crystal, space group, theory, result
orthorhombic strontium zinc silicide SrZn4Si2, "Cmmm, orthorhombic", r2SCAN, "lightness in the CIE L*a*b* color space 82; CIELAB a* (+ red, − green) -1; CIE 1976 b* coordinate -2; C*ab 2"
orthorhombic Au5Sn intermetallic, "Cmmm, orthorhombic", r2SCAN, ρλ figure of merit along the worst transport axis 13.8 ×10⁻¹⁶ Ω m²
Rb2MoBr2F4, I4/mmm, r2SCAN+U+rVV10, electron effective mass in the ab plane 34 mₑ
ErAgSi, P-62m, r2SCAN, density of electronic states at εF 0.13 per eV per atom
orthorhombic SrCu2SiS4, "I222, orthorhombic", r2SCAN, Si–S nearest-neighbor distance 2.14 Å; Cu–S nearest-neighbor distance 2.22 Å; Sr–S nearest-neighbor distance 3.11 Å
rhombohedral La2AgZn16 intermetallic, "R3m, rhombohedral", r2SCAN, imaginary dielectric function ε2 (interband only) at 3 eV 12; imaginary dielectric function ε2 (interband only) at 5 eV 6.1
monoclinic praseodymium cobalt carbide PrCoC2, "Cc, monoclinic", r2SCAN, mean Bader atomic volume of praseodymium 18.0 Å³; mean Bader atomic volume of cobalt 12.9 Å³; mean Bader atomic volume of carbon 10.9 Å³
orthorhombic MnNi2Rh3 intermetallic, "Cmmm, orthorhombic", r2SCAN, Ni–Rh nearest-neighbor distance 2.56 Å; Mn–Rh nearest-neighbor distance 2.59 Å